{"formula": "hexagonal pentavanadium trisilicide", "case": "substitutional Sb impurity at the Si site, substitution level 1/12", "xc": "r²SCAN", "remark": "doubtful", "N(E) within ~0.4 eV of EF [states/eV per atom]": 0.698, "spin polarization around the Fermi energy [%]": -1.54, "total spin magnetic moment of the cell [Bohr magnetons]": 0.321, "largest single-site spin moment (m_max) [Bohr magnetons]": 0.997}
{"formula": "InNi2Sc", "sg": "Fm-3m", "case": "substitutional Lu impurity at the Sc site, substitution level 1/8", "xc": "HISS", "N(E) within ~0.4 eV of EF [states/eV per atom]": 0.423}
{"formula": "AlMg5Ca6", "sg": "C2/m", "xc": "optB88-vdW", "N(E) within ~0.4 eV of EF [states/eV per atom]": 0.709}
{"formula": "CaF2-type cobalt disilicide", "case": "substitutional Nb impurity at the Si site, substitution level 1/16", "xc": "HSEsol", "N(E) within ~0.4 eV of EF [states/eV per atom]": 0.293}
{"formula": "Ni2PdIrSi2", "sg": "P4mm", "case": "neutral antisite Pd on the Ni sublattice, 24-atom simulation cell", "xc": "HSEsol", "N(E) within ~0.4 eV of EF [states/eV per atom]": 0.259}
{"formula": "Al3Fe2Ru", "sg": "P4/mmm", "xc": "PBEsol", "remark": "doubtful: it relaxed to a cell whose proportions differ from the given one's by over 8%", "N(E) within ~0.4 eV of EF [states/eV per atom]": 0.993, "spin polarization around the Fermi energy [%]": -45.02, "largest single-site spin moment (m_max) [Bohr magnetons]": 0.818}
{"formula": "Y4ZnAl3", "sg": "P4/mmm", "case": "Hf substituting for Y (next to 4 Al and 4 Zn), 12.5% Hf", "xc": "r2SCAN+SOC", "N(E) within ~0.4 eV of EF [states/eV per atom]": 0.461}
{"formula": "Sn3CuAu", "sg": "P-1", "case": "neutral vacant Sn site (5-fold site), 30-atom simulation cell", "xc": "PBEsol", "N(E) within ~0.4 eV of EF [states/eV per atom]": 0.427}
{"formula": "Pd8Pt4Ba", "sg": "C2/m", "case": "neutral Pd interstitial, 26-atom simulation cell", "xc": "MS-B86bl", "N(E) within ~0.4 eV of EF [states/eV per atom]": 1.069}
{"formula": "In6Pd5", "sg": "C2/m", "xc": "SG4", "N(E) within ~0.4 eV of EF [states/eV per atom]": 0.355}
{"formula": "TaIr", "sg": "Pmma", "case": "Cu substituting for Ir (site 1 of 2), 1 in 12", "xc": "LDA", "N(E) within ~0.4 eV of EF [states/eV per atom]": 0.772}
{"formula": "RhIr3Sr2", "sg": "R-3m", "xc": "r²SCAN", "N(E) within ~0.4 eV of EF [states/eV per atom]": 0.921}